When tetragonal (P42/nmc) HfO2 with Ce on 6.25% of the cation sites (stress-free, one quasi-random Hf30Ce2O64 cell) is calculated with r2SCAN+rVV10, the mean Born effective charge of Ce is 5.34 e, the mean Born effective charge of Hf is 5.31 e and the mean Born effective charge of O is -2.66 e. When cerium-doped ZrO₂ in the polar Pca2_1 phase, Ce on 12.5% of cation sites ((111) film at 0% biaxial strain, one quasi-random Zr28Ce4O64 cell) is calculated with r2SCAN+rVV10, the mean Born effective charge of Ce is 5.56 e, the mean Born effective charge of Zr is 5.44 e and the mean Born effective charge of O is -2.73 e. We ran r2SCAN+rVV10 on Ce-doped tetragonal ZrO₂ (P42/nmc) with 6.25% of the cation sites substituted (clamped to the polar phase's (111) plane at 0% biaxial strain, in its own lowest orientation, one quasi-random Zr30Ce2O64 cell) and found that its mean Born effective charge of Ce is 5.42 e, its mean Born effective charge of Zr is 5.47 e and its mean Born effective charge of O is -2.74 e. When cerium-doped Hf₀.₅Zr₀.₅O₂ in the polar Pca2_1 phase, Ce on 12.5% of cation sites ((001) film at 0% biaxial strain, one quasi-random Hf14Zr14Ce4O64 cell) is calculated with r2SCAN+rVV10, the mean Born effective charge of Ce is 5.53 e, the mean Born effective charge of Hf is 5.31 e, the mean Born effective charge of Zr is 5.39 e and the mean Born effective charge of O is -2.69 e. We ran r2SCAN+rVV10 on Ce-doped m-HfO₂ (P21/c), 6.25 cat% Ce (clamped to the polar phase's (111) plane at +2% biaxial strain, in its own lowest orientation, one quasi-random Hf30Ce2O64 cell) and found that its mean Born effective charge of Ce is 5.55 e, its mean Born effective charge of Hf is 5.19 e and its mean Born effective charge of O is -2.61 e. When Ce-doped t-HfO₂ (P42/nmc) at 12.5% of cation sites, with dopants filling successive neighbouring cation planes perpendicular to the polar-phase b axis (stress-free, Hf28Ce4O64 cell) is calculated with r2SCAN+rVV10, the mean Born effective charge of Ce is 5.33 e, the mean Born effective charge of Hf is 5.34 e and the mean Born effective charge of O is -2.67 e. When cerium-doped Hf₀.₅Zr₀.₅O₂ in the polar Pca2_1 phase, Ce on 6.25% of cation sites ((111) film at +2% biaxial strain, one quasi-random Hf15Zr15Ce2O64 cell) is calculated with r2SCAN+rVV10, the mean Born effective charge of Ce is 5.46 e, the mean Born effective charge of Hf is 5.28 e, the mean Born effective charge of Zr is 5.35 e and the mean Born effective charge of O is -2.66 e. When monoclinic (P21/c) ZrO2 with Ce on 6.25% of the cation sites (stress-free, one quasi-random Zr30Ce2O64 cell) is calculated with r2SCAN+rVV10, the mean Born effective charge of Ce is 5.53 e, the mean Born effective charge of Zr is 5.33 e and the mean Born effective charge of O is -2.67 e.